Calculated properties

At the Boltzmann equation in r²SCAN+rVV10 level, CsAg3Hg2SnAs4Te2Se10 (C2) shows a fraction of the phonon thermal conductivity carried by interband tunneling at room temperature (r2SCAN BTE) of 60.00 %, a lattice thermal conductivity anisotropy ratio κ_max/κ_min at room temperature (BTE, r2SCAN) of 1.25, a worst-direction phonon thermal conductivity k_ph at room temperature (Boltzmann transport, r2SCAN) of 0.20 W/m-K, a ⟨Γ/ω⟩ (phonon BTE, r2SCAN, 300 K) of 6.40 % and an isotropically averaged lattice contribution to the thermal conductivity at room temperature (vdW-corrected r2SCAN) of 0.22 W/m-K.

At the r2SCAN meta-GGA level, Ta3Zn3N (Fd-3m) shows a magnetic moment of 0.00 Bohr magnetons per atom.

At the r²SCAN+DMFT at 600 K, paramagnetic level, Ba4Pb3Ti4Nb4O24 (P-43m) (double counting: following, kelvin: 600) shows a DMFT bandgap E_g in the PM phase of 0.0 eV, a DMFT mass enhancement of 1.10, an electronic specific heat coefficient γ per formula unit from dynamical mean-field theory of 26.0 mJ/(mol K²), a largest long-lived local moment along one axis in paramagnetic DMFT of 0.12 Bohr magnetons and a largest instantaneous local magnetic moment along one axis from DMFT of 1.17 Bohr magnetons.

According to r2SCAN meta-GGA, Sc2SbTe (R-3m) has a transport spin polarisation P_t (negative for minority spin) of 0.00 %, a lowest Drude plasma frequency in any crystal direction of 3.74 eV, an ω_p (maximum over directions) of 4.04 eV, a ρλ of 17.7 10⁻¹⁶ Ω m², a ρ × λ (best axis) of 17.0 10⁻¹⁶ Ω m² and a ρ × λ (worst-case axis) of 19.3 10⁻¹⁶ Ω m².

At the r²SCAN+rVV10 level, K2CuCdSiAs3 (Pm) shows a theoretical band gap of 0.30 eV.

According to r²SCAN+U, LaSmGd2Cu2TiO10 (P21) has a mass per unit volume of 7.34 g/cc and a decomposition energy ΔE_d (compound minus competing phases) of 17 meV per atom.

At the r²SCAN+rVV10 level, HfGeTe4 (Cm) (temperature: 300) shows a proportion of heat-carrying phonon scattering due to four-phonon interactions in an r2SCAN BTE calculation at room temperature of 5.3 % and a phonon mean free path at 50% cumulative lattice thermal conductivity at room temperature (BTE, r2SCAN) of 40.8 nm.

At the r²SCANh level, RuVO4 (P-42_1m) shows a theoretical E_g^dir of 0.75 eV, a mass per unit volume of 5.92 g/cc and a decomposition energy ΔE_d (compound minus competing phases) of 24 meV per atom.